DFT results

Q: What does r²SCAN+rVV10 give for the reaction HfCp(NMe2)3 → C11H22HfN3* + H* (by C-H scission; HfCp(NMe2)3 = (cyclopentadienyl)tris(dimethylamido)hafnium) at a full inhibitor layer of isopropanol (bound by iPrOH → C3H7O* + ½ H2; 3.8 per nm²), less one molecule per cell, on clean Ru(0001) (A = 1.57 nm² per cell) (remark: an unconfirmed saddle; the inhibitors move aside, over an unknown barrier)?
A: The reacting C-H distance at the transition state is 1.54 Å, the reacting H-Ru distance at the transition state is 1.67 Å and the reacting C-Ru distance at the transition state is 2.41 Å.

Task: estimate the r²SCAN+rVV10 result for the reaction HfCp(NMe2)3 → C11H22HfN3* + H* (by C-H scission; HfCp(NMe2)3 = (cyclopentadienyl)tris(dimethylamido)hafnium) at a full inhibitor layer of benzotriazole (bound by benzotriazole → C6H5N3*; 2.0 per nm²) on clean W(110) (A = 1.48 nm² per cell) (remark: an unconfirmed saddle).
Answer: reacting C-H distance at the transition state 1.83 Å, reacting H-W distance at the transition state 1.96 Å and reacting C-W distance at the transition state 3.50 Å

Task: estimate the r²SCAN+rVV10 result for the reaction AlMe3 → C3H8Al* + H* (by C-H scission; AlMe3 = trimethylaluminium) at a full inhibitor layer of butanethiol (bound by BuSH → C4H9S* + ½ H2; 6.1 per nm²), less one molecule per cell, on clean Cu(111) (A = 1.48 nm² per cell) (remark: an unconfirmed saddle).
Answer: reacting C-H distance at the transition state 1.59 Å, reacting H-Cu distance at the transition state 1.73 Å and reacting C-Cu distance at the transition state 2.30 Å

Q: What does r²SCAN+rVV10 give for the reaction GaMe3 → C3H8Ga* + H* (by C-H scission; GaMe3 = trimethylgallium) at a full inhibitor layer of (dimethylamino)trimethylsilane (bound by SiMe3(NMe2) → SiC5H14N* + ½ H2; 2.0 per nm²) on clean Mo(110) (A = 1.54 nm² per cell) (remark: other bonds change too; the inhibitors move aside, over an unknown barrier)?
A: The reacting C-H distance at the transition state is 1.49 Å, the reacting H-Mo distance at the transition state is 2.13 Å and the reacting C-Mo distance at the transition state is 2.20 Å.